Calculated properties

Within HSE06-D3(BJ)//r2SCAN+rVV10 with a ωB97M-V cluster correction, the etch step (*Si)SiBr3 + *Si-Br → *Si-*Si + SiBr4(g), where the two that stay were already bonded before the step (SiBr4 leaving, with a neighbour's Br; once the site has reacted with 2 HBr) on mono-Br-terminated Si(100)-(2×1) (one Br bonded to each dimer atom) (lateral cell area of 1.18 nm²) (remark: r2SCAN+rVV10 missed its lab check on desorption; includes the strain of a crowded layer) is found to have an E_rxn to the isolated products of 0.96 eV and an energy change on desorption of the gaseous product of 0.76 eV.
Within scalar-relativistic r2SCAN, the He + Mn system (two neutral atoms in free space) (lowest electronic state obtained, classical binary collision, repulsive part of the potential only, manganese on helium at rest, incident energy in the lab frame) (remark: not checked against measurements) is found to have a nuclear stopping cross section at 1473 eV of 223 eV Å², a nuclear stopping cross section at 4418 eV of 315 eV Å², a nuclear stopping cross section at 14726 eV of 411 eV Å² and a nuclear stopping cross section at 44177 eV of 415 eV Å².
Within HSE06, Fe_Pt defect in a free-standing 1T-PtSe2 monolayer (remark: may be a broken-symmetry spin state; such sites, shapes and spins missed their lab check) is found to have a total magnetic moment (spin only) in charge state 0 of 2 μB.
Within r2SCAN+rVV10, a free-standing (110) slab of tetragonal (P42/nmc) HfO2 with 2 cation layers (reference cell for hkl: 3.6 × 3.6 × 5.2 Å, adsorbate loading per face: 2 H2O per 26 Å²) (remark: not checked against measurements) is found to have a σ_surf along the 5.04 Å cell vector (tension-positive convention) of -0.69 N/m, a diagonal component of the surface stress tensor perpendicular to the 5.04 Å lattice vector (tension taken as positive) of -0.83 N/m and an abs. shear surface stress (along the 5.04 Å cell axis) of 0.01 N/m.
Within r2SCAN+rVV10//rev-vdW-DF2, the reaction N(CH3)2* → CH3NCH2* + H* on Al/Rh-terminated RhAl(110) (remark: the same calculation in rev-vdW-DF2 missed its lab check) is found to have an activation energy from the adsorbed reactant of 0.58 eV.
Si3H8 on (010)-oriented ScSi with a mixed Sc/Si terminating layer (crystal axes chosen so that c < a < b) was studied in RPBE//rev-vdW-DF2 (remark: the same calculation in rev-vdW-DF2 missed its lab check; some starts fell apart, so it may be short-lived), where its E_ads (negative if bound) equals -0.95 eV and its formation energy ΔEf with respect to gaseous SiH4 and H2 equals -0.75 eV.
Within scalar-relativistic r2SCAN, the Be + Hg system (two neutral atoms in free space) (lowest electronic state found, positive when Hg carries the partial positive charge) is found to have a dipole moment at R = 1 Å of 0.17 D, a dipole moment at R = 1.1 Å of 0.46 D, a dipole moment at R = 1.2 Å of 0.66 D, a dipole moment at R = 1.3 Å of 0.79 D, a dipole moment at R = 1.4 Å of 0.88 D and a dipole moment at R = 1.5 Å of 0.93 D.
an adlayer of OH on Rh(211) (1.07 nm² cell) was studied in RPBE//rev-vdW-DF2 (remark: at best metastable in rev-vdW-DF2), where its integral formation energy per adsorbate at 9.4 nm⁻², H2O(g)/H2(g) references equals 0.24 eV.
B on As's site in zinc-blende InAs (space group F-43m) (with the pure elements as reservoirs) was studied in rev-vdW-DF2 with HSE06 band edges (remark: not checked against measurements), where its E_form (EF at midgap) equals 3.15 eV and its most stable charge state with the Fermi level at midgap equals -1 e.
gaseous SiH3(nBu) (name: butylsilane) was studied in PBE0-D3(BJ)//ωB97X-D3(BJ) (remark: not checked against measurements), where its IE_v equals 10.20 eV and its adiabatic ionisation potential (AIP) equals 9.32 eV.
Within PBEsol on r2SCAN geometries, Ta-site Mg in amorphous Cu50Ta50 (average over sites) (remark: the same calculation in r2SCAN missed its lab check; a learned potential made the glass; only 1 site gave a value; sites were chosen for an easy hop of the host's atom) is found to have a Q − Q_self for the vacancy hop, with Ta as the self-diffusing atom (barrier difference less binding) of -1.24 eV.
Within RPBE, Cu_Al in CsCl-type ruthenium aluminide (remark: not checked against measurements) is found to have a trace of the relaxation volume tensor of -1.0 Å^3, a dE_f/dε for biaxial strain in the (001) plane, tension positive of 13 meV/% and a strain coefficient of the formation energy for uniaxial stress along [100], tension positive of 5 meV/%.
A surface O atom (bonded to H, and to Si of the adsorbate; 2.1 Å above the adsorbate-free surface's top heavy atom) beside reacted SiH3 (split into Si (on Ir and O), OH (with O from the slab, with no bond to the surface) and 2 × H (on Ir)) on O-covered Ir(111) (0.25 ML, fcc sites, 2×2) (surface concentration Γ = 0.98 nm⁻²) was studied in RPBE ΔSCF on r2SCAN+rVV10 geometries (remark: its lab check passed, but had no case like this; other products may be lower), where its O 1s binding energy (referenced to the Fermi level, calibrated to one measured line) equals 532.49 eV.
Within transition-state theory on rev-vdW-DF2//r2SCAN+rVV10, the reaction Ru(EtCp)2 → C14H17Ru* + H* (by C-H scission, on the surface's metal atoms; Ru(EtCp)2 = bis(ethylcyclopentadienyl)ruthenium) at a full inhibitor layer of 1,2,4-triazole (bound by triazole → C2H2N3* + ½ H2; 5.6 per nm²) on bare TiN(100) (1.78 nm² cell, gas at 10 Pa) (remark: not checked against measurements; from a constrained structure, not a true saddle; with estimated vibrations) is found to have an Arrhenius activation energy of the reaction from the adsorbed state at 250 °C of 3.62 eV, a common logarithm of the forward reaction rate coefficient (per second, from the adsorbed state) at 250 °C of -21.4 and a log10 of the reaction probability at 250 °C of -31.7.
Within HSE06-D3(BJ)//r2SCAN+rVV10, the reaction La* + SiCl4(g) → [1 Si in La's place, with 1 Cl adsorbed]* + LaCl3(g) at a top La atom (originally bonded to 6 O) on adsorbate-free hexagonal La2O3(0001) surface (lateral cell area of 1.20 nm²) (remark: not checked against measurements) is found to have a reaction energy of the conversion of -1.34 eV.
the gas-phase dissociative electron attachment e⁻ + Si(O)Me2 → Si(O)Me⁻ + CH3 was studied in CCSD(T)//ωB97X-D3(BJ) (remark: not checked against measurements), where its thermodynamic energy threshold E_thr at 0 K equals 1.67 eV.
The etch step (*Si)2Si(OH)2 + H2O(g) → (*Si)Si(OH)3 + *SiH (H2O breaking the Si-Si back bond; once the site has reacted with 1 H2O) on hydrogen-passivated Si0.5Ge0.5(100)-2×1 surface with a single H bonded to every dimer atom (initial d(Si–O) = 1.64 and 1.65 Å, d(Si–Si) = 2.36 and 2.36 Å at the reacting Si, 2.36 Å bond cleaved, 1.22 nm² supercell) was studied in RPBE//r2SCAN+rVV10 (remark: not checked against measurements; one random arrangement of the alloy), where its E_ads = E(surface + reactant) − E(surface) − E(reactant) equals -0.16 eV and its ΔE_rxn from isolated reactants to product equals -0.38 eV.
A nearest-neighbor O_N–O_N pair in wurtzite aluminum nitride (most stable geometry for each charge state) was studied in HSE06 (remark: not checked against measurements), where its lowest eigenvalue of the elastic dipole tensor in charge state 0 (positive for lattice expansion) equals -1.2 eV, its intermediate eigenvalue of the elastic dipole tensor in charge state 0 (positive for lattice expansion) equals 4.0 eV and its largest principal value of the elastic dipole tensor in charge state 0 (positive for lattice expansion) equals 17.9 eV.
MoCl5 on clean Cu2O(111) (associative (non-dissociative) adsorption at 0.81 nm⁻²) was studied in RPBE-D3//r2SCAN+rVV10 (remark: not checked against measurements; partly dissociated, with a bond stretched by over 18%; the gap nearly closes, so it's sensitive to the cell and method; distant slab atoms move, so it may depend on the cell's size; the surface is metastable, as it has a lower form; at best metastable, as a reacted form is lower in r2SCAN+rVV10), where its adsorption energy E_ads (negative = exothermic) equals -4.28 eV.
Within r2SCAN-D4//ωB97X-D3(BJ), gaseous In(O2CH)3 (name: tris(formato)indium) (remark: not checked against measurements) is found to have an IE_v of 10.31 eV, an adiabatic ionisation energy to the rearranged cation of 10.12 eV, an AEA of 1.37 eV and an anion VDE of 3.19 eV.
Within transition-state theory on r2SCAN+rVV10, the reaction [C2H4O]H* + MoO2Cl2 → [C2H4O]MoO2Cl* + HCl at a full inhibitor layer of ethanol (bound by EtOH → C2H5O* + ½ H2; 4.2 per nm²), less one molecule per cell, on clean Pt(111) (lateral cell area 1.67 nm², under 10 Pa of gas) (remark: not checked against measurements; a higher saddle may lie on the way; a lower path may exist; an unconfirmed saddle; with estimated vibrations) is found to have a log10 of the net turnover frequency in s⁻¹ at 250 °C, neglecting competing reactions of -1.0, a log10 of the net turnover frequency in s⁻¹ at 400 °C, neglecting competing reactions of -0.8 and a log10 of the net turnover frequency in s⁻¹ at 550 °C, neglecting competing reactions of -0.6.
Within DD-PBE0 on HSE06 geometries, a nearest-neighbor Va_In–Hf_In pair in IGZO (space group P2/m, no. 10) (Ga and Zn ordered in rows, charge -1, spin 1/2, on the In site with 6 O at a mean 2.19 Å and the In site with 6 O at a mean 2.19 Å, about C1 symmetry, nucleus: Hf with 6 O at 1.96 to 2.25 Å, part of the defect, 5.24 Å from the atom with the most spin) is found to have a Voronoi spin population of the atom of 0.000 electrons.
Within PBEsol + Boltzmann transport, Li2AgSn (space group F-43m) (remark: the same calculation in r2SCAN missed its lab check) is found to have a carrier mean free path of the electrons at 295 K, as the ρλ product over the electron-phonon resistivity of 14.2 nm and an electronic mean free path at 295 K, weighted by contribution to the current of 14.9 nm.
the gas-phase reaction AlH(CH3)F → AlH(CH3) + F was studied in optB88-vdW//PBE0-D3(BJ) (remark: not checked against measurements), where its heat of reaction, ΔH, at 298 K equals 669.4 kJ/mol.